Task: estimate the DFT-r2SCAN result for an O atom (neighbours Zn at 1.97 Å (which has 4 O), In at 2.07 Å (5 O), In at 2.21 Å (6 O); 2.57 Å from the defect) at interstitial H (charge 0; as H on metal; nearest metals Zn at 1.7 Å, Zn at 1.8 Å, In at 3.0 Å, Zn at 3.1 Å and Ga at 3.5 Å) in amorphous InGaZnO4 with a low mass density of 5.24 g cm⁻³ (remark: a learned potential made the glass; the structure isn't a minimum in HSE06; this form is never the stable one in HSE06).
Answer: s contribution to the local spin moment in the PAW sphere 0.003 electrons and p-orbital spin population in the atom's PAW sphere 0.061 electrons

Q: What does r2SCAN+rVV10 give for the reaction O-H* + AlMe2(OiPr) → O-AlMe(OiPr)* + CH4 (AlMe2(OiPr) = isopropoxodimethylaluminium) at a full inhibitor layer of (dimethylamino)trimethylsilane (bound by SiMe3(NMe2) + H* → SiC3H9* + C2H7N; 2.8 per nm²) on amorphous SiO2 with 4.1 OH per nm² (1.45 nm² cell) (remark: one patch of a glass that a learned potential made; the slab has a lower form)?
A: The Bader charge on the reacting O atom in the transition state is -1.56 e, the Bader charge on the reacting H atom in the transition state is 0.54 e, the Bader charge on the reacting Al atom in the transition state is 2.50 e and the Bader charge on the reacting C atom in the transition state is -0.64 e.